Calculated properties

crystal, symmetry, case, method, remark, result
ScCuIn2, "Cmcm, No. 63", "(010)-oriented surface, slab: large", "BEEF-vdW, on RPBE's structures", -, BEEF-vdW hydrogen adsorption energy E_ads -0.02 eV; BEEF-vdW sulfur adsorption energy E_ads -2.06 eV; hydrogen adsorption energy minus sulfur adsorption energy with the BEEF-vdW functional 2.04 eV
TiMoGaC, "P-3m1, No. 164", (10-10)-oriented surface, "BEEF-vdW, on RPBE's structures", -, BEEF-vdW hydrogen adsorption energy E_ads -0.45 eV; BEEF-vdW-computed energy of adsorption for OH -1.41 eV; ΔΔE_ads(H − OH) from DFT with BEEF-vdW 0.95 eV
ScZrPb, P4/nmm, (001) surface, "BEEF-vdW, on RPBE's structures", -, BEEF-vdW hydrogen adsorption energy E_ads 0.34 eV
Ho3Pd7Si4, "C2/m, No. 12", (112)-oriented surface, "BEEF-vdW, on RPBE's structures", -, BEEF-vdW hydrogen adsorption energy E_ads -0.24 eV; BEEF-vdW oxygen adsorption energy E_ads -1.32 eV; hydrogen adsorption energy minus oxygen adsorption energy with the BEEF-vdW functional 1.08 eV
SrAu5, "P6/mmm, No. 191", (11-21)-oriented surface, "BEEF-vdW, on RPBE's structures", -, BEEF-vdW hydrogen adsorption energy E_ads 0.10 eV; BEEF-vdW-computed energy of adsorption for OOH 2.32 eV; ΔΔE_ads(H − OOH) from DFT with BEEF-vdW -2.22 eV
LaAu3Al4, "P4/mmm, No. 123", (102)-oriented surface, "BEEF-vdW, on RPBE's structures", -, BEEF-vdW hydrogen adsorption energy E_ads -0.33 eV; BEEF-vdW-computed energy of adsorption for CO -0.63 eV; ΔΔE_ads(H − CO) from DFT with BEEF-vdW 0.29 eV
LiHf2Re, "Fm-3m, No. 225", (111)-oriented surface, "BEEF-vdW, on RPBE's structures", -, BEEF-vdW hydrogen adsorption energy E_ads -0.78 eV
Zr3N2, "R-3c, No. 167", (01-12)-oriented surface, "BEEF-vdW, on RPBE's structures", -, BEEF-vdW hydrogen adsorption energy E_ads -0.98 eV
Zr3GaC, Cmcm, (010) surface, "BEEF-vdW, on RPBE's structures", -, BEEF-vdW hydrogen adsorption energy E_ads -0.63 eV
LaFeSi, "P4/nmm, No. 129", "(001)-oriented surface, slab: large", "BEEF-vdW, on RPBE's structures", -, BEEF-vdW hydrogen adsorption energy E_ads -0.26 eV; BEEF-vdW sulfur adsorption energy E_ads -3.17 eV; hydrogen adsorption energy minus sulfur adsorption energy with the BEEF-vdW functional 2.91 eV
ScZr3O, "Pm-3m, No. 221", (100)-oriented surface, "BEEF-vdW, on RPBE's structures", -, BEEF-vdW hydrogen adsorption energy E_ads -0.79 eV
CaMgPb, "Pnma, No. 62", (101)-oriented surface, "BEEF-vdW, on RPBE's structures", -, BEEF-vdW hydrogen adsorption energy E_ads -0.72 eV; BEEF-vdW-computed energy of adsorption for CO -0.73 eV; ΔΔE_ads(H − CO) from DFT with BEEF-vdW 0.02 eV
Y2Al3Si4, Cmce, "(101) surface, slab: large", "BEEF-vdW, on RPBE's structures", -, BEEF-vdW hydrogen adsorption energy E_ads -0.35 eV; BEEF-vdW sulfur adsorption energy E_ads -2.32 eV; hydrogen adsorption energy minus sulfur adsorption energy with the BEEF-vdW functional 1.96 eV
Hf3AlO, "Cmcm, No. 63", (010)-oriented surface, "BEEF-vdW, on RPBE's structures", -, BEEF-vdW hydrogen adsorption energy E_ads -0.79 eV
Nb2SnC MAX phase, "P6_3/mmc, No. 194", (0001)-oriented surface, "BEEF-vdW, on RPBE's structures", -, BEEF-vdW hydrogen adsorption energy E_ads -1.10 eV; BEEF-vdW-computed energy of adsorption for OH -2.10 eV; ΔΔE_ads(H − OH) from DFT with BEEF-vdW 1.00 eV
CrFeCo4Al2, R-3m, (01-18) surface, "BEEF-vdW, on RPBE's structures", -, BEEF-vdW hydrogen adsorption energy E_ads -0.67 eV
Zr6ZnTe2, "P-62m, No. 189", (10-10)-oriented surface, "BEEF-vdW, on RPBE's structures", -, BEEF-vdW hydrogen adsorption energy E_ads -1.18 eV
Cr3Si-type Nb3Rh, -, (100)-oriented surface, "BEEF-vdW, on RPBE's structures", -, BEEF-vdW hydrogen adsorption energy E_ads -0.74 eV
Zr2NbSi2, "P4/mbm, No. 127", "(001)-oriented surface, slab: large", "BEEF-vdW, on RPBE's structures", -, BEEF-vdW hydrogen adsorption energy E_ads -1.06 eV
LiZrPd6, P4/mmm, (201) surface, "BEEF-vdW, on RPBE's structures", -, BEEF-vdW hydrogen adsorption energy E_ads -0.46 eV; BEEF-vdW sulfur adsorption energy E_ads -1.66 eV; hydrogen adsorption energy minus sulfur adsorption energy with the BEEF-vdW functional 1.20 eV
SrNi2Sb2, "I4/mmm, No. 139", (114)-oriented surface, "BEEF-vdW, on RPBE's structures", -, BEEF-vdW hydrogen adsorption energy E_ads -0.14 eV; BEEF-vdW sulfur adsorption energy E_ads -1.80 eV; hydrogen adsorption energy minus sulfur adsorption energy with the BEEF-vdW functional 1.67 eV
ZrTiC, Imma, "(110) surface, slab: large", "BEEF-vdW, on RPBE's structures", -, BEEF-vdW hydrogen adsorption energy E_ads -0.96 eV
AuAs2, "C2/c, No. 15", (100)-oriented surface, "BEEF-vdW, on RPBE's structures", relaxed again to a volume 8% larger than its try's, BEEF-vdW hydrogen adsorption energy E_ads -0.12 eV; BEEF-vdW-computed energy of adsorption for OOH 3.33 eV; ΔΔE_ads(H − OOH) from DFT with BEEF-vdW -3.45 eV
RuIr5, "Cmmm, No. 65", (131)-oriented surface, "BEEF-vdW, on RPBE's structures", -, BEEF-vdW hydrogen adsorption energy E_ads -0.31 eV; BEEF-vdW sulfur adsorption energy E_ads -2.19 eV; hydrogen adsorption energy minus sulfur adsorption energy with the BEEF-vdW functional 1.88 eV